Calculated properties

At the r2SCAN+rVV10 level, ZrCrTa2C4 [C2/m] shows a density of states within about 0.4 eV of the Fermi energy of 0.200 states/eV per atom, a spin polarization around the Fermi energy of -23.32 % and a largest local magnetic moment (spin contribution) of 2.429 μB.